DFT results

When orthorhombic As2In3P [Imm2, #44] is calculated with SevenNet-0 (machine-learned potential), the enthalpy of formation is -0.2 eV per atom.